Computed values

formula  space group  case  theory  remark  result
single H atom on free-standing monolayer 1H-MoS₂ with O substituting one S in the top layer  -  where it lands from above  r²SCAN+rVV10  -  z − z_mid (height above the sheet's mid-plane) 2.11 Å; net Bader charge of hydrogen 0.68 e; local moment of H in the PAW sphere 0.00 Bohr magnetons; closest H···O contact distance between guest and sheet 0.97 Å; maximum atomic displacement in the sheet 0.11 Å; net spin magnetic moment μs 1 Bohr magnetons
β2(2×4) reconstruction of otherwise bare GaAs(001)  -  reaction AsHC(CH3)3* → AsH* + H* + CH2C(CH3)2(g) (β-hydride elimination; the group's β H atom goes to a surface Ga atom that is two bonds from its site) at a threefold atom at the trench's edge and the dimer atom that it bears (Ga-AsHC(CH3)3 and As-H), A = 2.55 nm² per surface cell  r²SCAN+rVV10  not checked against measurements; the reference surface relaxed to a lower form  reaction energy including product desorption 2.07 eV; surface reaction energy excluding product desorption 1.56 eV; E_des of the gaseous product 0.51 eV
reactant complex of the gas-phase oxidative addition TaHCp2 + SiH4 → TaH2(SiH3)Cp2  -  triplet electronic state  ωB97X-D3(BJ)  -  S − ΣS(free reactants) at 298 K, 1 bar -111.4 J/(mol K); Hirshfeld charge of the first reactant fragment 0.06 e; net spin population on the first reactant fragment 1.96
α-Al₂O₃  R-3c, #167  nearest-neighbor Hf_Al–N_O pair, charge +1, spin 1/2, about C1 symmetry, nucleus: O with 3 Al at 1.85 to 2.02 Å and 1 Hf at 1.97 Å, 4.06 Å from the atom with the most spin  PBEsol on HSE06 geometries  -  isotropic ¹⁷O hyperfine constant A_iso -4.12 MHz; electron–nuclear dipolar coupling constant T for ¹⁷O (A∥ = A_iso + 2T) -4.39 MHz; ¹⁷O CQ 2.04 MHz; net spin within the atom's Voronoi cell 0.025 electrons
hydroxyl-terminated monoclinic HfO₂ (-111) (terminal OH: 2.3 nm⁻², bridging OH: 2.3 nm⁻², H₂O: 2.3 nm⁻²)  -  Mo atom (bonded to 6 C) of intact adsorbed Mo(CO)6, surface coverage 0.76 nm⁻²  r²SCAN+rVV10  -  length of the shortest molybdenum–carbon bond 2.03 Å; longest Mo–C bond length 2.06 Å; height above the topmost non-hydrogen atom of the adsorbate-free surface 3.1 Å
wurtzite GaN  P63mc  F on N's site next to Mn on Ga's site, charge +2, spin 2, about Cs symmetry, nucleus: Ga with 4 N at 1.93 to 1.98 Å, 3.13 Å from the atom with the most spin, mean of 2 alike  HSE  the isotropic part lacks core polarization  gallium-69 contact hyperfine constant 9.20 MHz; dipolar hyperfine coupling T(⁶⁹Ga) (A∥ = A_iso + 2T) 0.66 MHz
subsurface interstitial H under the Pd(111) surface  -  the most weakly bound atom of an adsorbed layer of 15.1 H atoms/nm² (9 per cell), with the others left on the surface, most stable site 2.15 to 4.3 Å deep  rev-vdW-DF2  this method missed its lab check on pure metals  energy referenced to hydrogen adsorbed on the surface 0.39 eV
SiH₃SiHSiH₃/CoSi(100) (Co/Si termination, acac precoverage 2.6 × 10¹⁴ cm⁻²)  -  1.56 nm² cell, acac: acetylacetonate  r²SCAN+rVV10//rev-vdW-DF2  the same calculation in rev-vdW-DF2 missed its lab check on clean surfaces; the slab's lower magnetic state isn't used  formation energy ΔEf with respect to gaseous SiH₄ and H₂ -1.54 eV
atomic B on the Nb(110) surface  -  1.6 B atoms/nm², most stable site  rev-vdW-DF2  this method missed its lab check on pure metals  energy change on dissociating gaseous BH₃ into one B adatom and 3/2 H₂(g) (negative if energy is released) -0.83 eV
amorphous In2O3  -  O atom (bonded to 3 In; 3.13 Å from the defect) at interstitial H (charge +1; as a hydroxyl; nearest metals In at 2.6 Å, In at 2.7 Å, In at 3.1 Å, In at 3.3 Å and In at 3.4 Å)  LAK on r²SCAN geometries  such values missed their lab check; a learned potential made the glass; includes a lasting rearrangement of the glass  ¹⁷O NMR quadrupolar coupling parameter C_Q 3.31 MHz
W  Pm-3n, #223  Sᵢ migration  PBEsol + harmonic transition-state theory on rescaled r²SCAN geometries and vibrations  not checked against measurements; most of the impurity would be trapped at vacancies, so a measured diffusivity would be lower  log₁₀ D (D in m²/s) at 100 °C -17.6; log₁₀ D (D in m²/s) at 400 °C -12.4; log₁₀ D (D in m²/s) at 800 °C -10.0; diffusion activation energy Q (from the slope of the Arrhenius plot at 400 °C) 0.86 eV; log₁₀ of the diffusivity prefactor in m²/s at 400 °C -6.0
Si₀.₅Ge₀.₅(100) surface with OH bound to the Si atom and H to the Ge atom of each dimer, on alternating sides of the row  -  O atom (in C5H2F6O2; bonded to H and C; donating an H bond to O) of reacted hexafluoroacetylacetone (enol) (inserted into a surface Ge-Si bond), surface coverage 0.82 nm⁻²  r²SCAN on r²SCAN+rVV10 geometries  one random arrangement of the alloy; other products may be lower  Bader charge on O in the ground state -1.22 e; final-state Bader charge of O, including the core-hole charge -0.73 e; adsorbate Bader electron gain in the core-hole state (overstates charge transfer) 0.21
amorphous In-Ga oxide (In:Ga = 1:2)  -  O atom (bonded to 1 In and 2 Ga; 3.89 Å from the defect) at an O vacancy holding one H (charge -1; as H on metal; the missing O was bonded to 3 Ga; nearest metals Ga at 1.9 Å, Ga at 2.1 Å, Ga at 2.4 Å, Ga at 2.7 Å and Ga at 3.4 Å)  r²SCAN  not checked against measurements; a learned potential made the glass; it may ionize in a larger cell; metals trap two of the electrons, and in HSE06 such forms are almost never as stable as charge +1; without the cell's charged background, about 0.2 eV higher per unit of positive charge; with the core hole its sign may differ  initial-state chemical shift of the O 1s binding energy from its mean in the defect-free film -0.72 eV; initial-state O 1s core-level binding energy shift relative to the same atom in the defect-free structure -0.40 eV
encounter complex in the gas-phase protolytic reaction of HfI₄ with PH₃ yielding Hf(PH₂)I₃ and HI  -  S = 0  ωB97X-D3(BJ)  -  H–I distance (bond formed in the reaction) 3.67 Å; Mayer bond order of the H–I bond formed in the reaction 0.00
bare hexagonal La2O3(0001)  -  ordered monolayer of the amine C6H7N (R-NH2 → RNH2*, R = phenyl), 2.99 molecules per nm², 2 per cell  rev-vdW-DF2  -  average number of bonds to the surface 1 per molecule; average length of the bonds between the molecule's nitrogen and surface lanthanum 2.83 Å
a-InZnO (In:Zn = 1:3)  -  Zn atom (bonded to 3 O and 1 H; to 4 O without the defect; 1.78 Å from the defect) at an O vacancy holding one H (charge +1; as H on metal; the missing O was bonded to 1 In and 3 Zn; nearest metals Zn at 2.0 Å, Zn at 2.1 Å, In at 2.4 Å, Zn at 2.8 Å and Zn at 3.4 Å)  HSE06 on r²SCAN geometries  such values missed their lab check; a learned potential made the glass  ⁶⁷Zn quadrupolar coupling constant C_Q 51.4 MHz